DFT results

formula, space group, case, method, result
orthorhombic ordered Si₀.₅Sn₀.₅, Fmmm, -1.2% (010) biaxial strain, DFT (PBEsol), distance from tin to the furthest atom in its first coordination sphere 2.744 Å; strain along the (010) plane normal 1.013 %
monoclinic ordered Sn₀.₂₅Ge₀.₃₇₅Si₀.₃₇₅, Cm, +1.2% uniaxial strain parallel to [100], DFT (PBEsol), distance from tin to the furthest atom in its first coordination sphere 2.782 Å; mean transverse strain ε_trans -0.229 %
SnGe7, Cm, at 2 GPa, DFT (PBE), distance from tin to the furthest atom in its first coordination sphere 2.639 Å; change in cell volume -3.276 %
Sn4SiGe5, Imm2, -, r2SCAN meta-GGA, distance from tin to the furthest atom in its first coordination sphere 2.776 Å
orthorhombic SnZrTi₂O₈, Pmm2, under 3 GPa, DFT (PBEsol), distance from tin to the furthest atom in its first coordination sphere 2.007 Å; change in cell volume -1.717 %
Sn2Si4C5Ge, Pm, -2.4% uniaxial strain along [100], r2SCAN meta-GGA, distance from tin to the furthest atom in its first coordination sphere 2.444 Å; mean transverse strain ε_trans 0.715 %
orthorhombic Au₄In₃Sn, Pmm2, +3% (010) biaxial strain, DFT (PBE), distance from tin to the furthest atom in its first coordination sphere 3.297 Å
orthorhombic Cu₃Sn, Pmmn, under 9 GPa, DFT (PBE), distance from tin to the furthest atom in its first coordination sphere 2.729 Å; change in cell volume -6.801 %
orthorhombic Sn₂ZrTiO₆, Amm2, +1.5% (001) biaxial strain, r2SCAN meta-GGA, distance from tin to the furthest atom in its first coordination sphere 2.593 Å; strain along the (001) plane normal -1.472 %
Sn2SSe, Amm2, at 2 GPa, rVV10, distance from tin to the furthest atom in its first coordination sphere 2.984 Å; change in cell volume -4.927 %
SnSi3C2Ge2, Pm, +1.6% biaxial strain in the (010) plane, r2SCAN meta-GGA, distance from tin to the furthest atom in its first coordination sphere 2.275 Å; strain along the (010) plane normal -0.721 %
orthorhombic SnSi₂Ge₃, Imm2, -1.2% (001) biaxial strain, DFT (PBEsol), distance from tin to the furthest atom in its first coordination sphere 2.628 Å; strain along the (001) plane normal 0.960 %